According to r2SCAN, As substituting for Ru in Ru2Al3 [I4/mmm] (10% As) has a density of states within about 0.4 eV of the Fermi energy of 0.298 states/eV per atom.